Simulation summary

amorphous Ga-Zn oxide (Ga:Zn = 2:1), Zn atom (bonded to 5 O at 1.95 to 2.45 Å), defect-free, quenched sample 6
functional: r2SCAN with semicore states
remark: such values missed their lab check; a learned potential made the glass
⁶⁷Zn quadrupolar coupling constant C_Q: 26.4 MHz

a-InGaZnO (In:Ga:Zn = 3:2:1), Ga atom (neighbours O at 1.83, 1.85, 1.87 and 1.90 Å; nearest metal In at 3.11 Å; 2.25 Å from the defect) at interstitial H (charge +1; as a hydroxyl; nearest metals Ga at 2.2 Å, Ga at 2.4 Å, Zn at 2.5 Å, In at 3.0 Å and In at 3.0 Å)
functional: LAK on r2SCAN geometries
remark: such values missed their lab check; a learned potential made the glass
⁷¹Ga quadrupole coupling constant (C_Q): -23.5 MHz
quadrupolar asymmetry parameter ηQ: 0.27

amorphous In-Ga-Zn oxide (In:Ga:Zn = 1:3:2), Zn atom (bonded to 5 O; 3.82 Å from the defect) at an O vacancy holding one H (charge -1; as H on metal; the missing O was bonded to 2 Ga and 1 Zn; nearest metals Ga at 1.5 Å, Ga at 1.6 Å, Zn at 2.0 Å, Ga at 3.5 Å and Zn at 3.5 Å)
functional: LAK on r2SCAN geometries
remark: such values missed their lab check; a learned potential made the glass; metals trap two of the electrons, and in HSE06 such forms are almost never as stable as charge +1
⁶⁷Zn quadrupolar coupling constant C_Q: -19.9 MHz

aqueous Si-O scission with H3PO4 as the etching species (Si(OSiH3)(OH)2-OSiH3 cluster for SiO2), no further explicit waters, etchant at 1 mol/L, an alternative to the lowest path found, associative path
functional: PBE0-D3(BJ)/SMD//B3LYP-D4
remark: this method missed its lab check
activation free energy at 25 °C (largest rise from the reactants or any earlier minimum): 77.8 kJ/mol

a-SiO2 surface, OH coverage 4.1 nm⁻², etch step (*O)3Si(OH) + HF(g) + HF(g) → (*O)2SiF(OH) + *OH + HF(g) (HF breaking the Si-O back bond, with a second HF as the proton's relay), one Si at the site coordinated before the step to O at 1.59, 1.61, 1.64 and 1.65 Å, 1.45 nm² simulation cell
functional: ωB97M-V//r2SCAN+rVV10
remark: not checked against measurements; one patch of a glass that a learned potential made; one site of one small amorphous model; the surface is metastable, as it has a lower form
co-adsorption energy of both molecules before reaction (negative if bound): -1.27 eV

nickel monosilicide (NiSi) in Pnma, no. 62, As-H pair (As on Si's site and interstitial H), MnP-structured host, 96-site supercell, separation 5.14 Å, disjoint first-neighbour shells, local environment of H: 3 Ni, 2 Si
functional: RPBE on rescaled r2SCAN geometries
remark: not checked against measurements
E_bind (> 0 attractive, < 0 repulsive): -0.010 eV

initially bare monoclinic HfO2(-111), then modified (O replaced by S: 0.8 per nm²), recoil ejection of S from the surface, kick along the outward normal to the S atom, which has 3 S-Hf bonds to the surface and is outermost, 1.31 nm² cell at 0 K, one trajectory after a recoil of 8.819 eV
functional: r2SCAN molecular dynamics
restoring force on S at 7.54 fs: 3.37 eV/Å
restoring force on S at 15.91 fs: 4.22 eV/Å
restoring force on S at 24.18 fs: 3.79 eV/Å
restoring force on S at 36.7 fs: 2.34 eV/Å
restoring force on S at 52.91 fs: 0.89 eV/Å
restoring force on S at 70.91 fs: 0.59 eV/Å

the aqueous cleavage of the Ge-Ge bond of GeH2(GeH3)-GeH3 (a cluster model of germanium) by F⁻, 2 further explicit waters, etchant at 1 mol/L, direct path with no adduct
functional: PBE0-D3(BJ)/SMD//B3LYP-D4
remark: this method missed its lab check; no saddle was found, so a constrained structure stands in for it
ΔG(separated reactants → transition state 2) for forming the Ge–O bond at 25 °C: 135.2 kJ/mol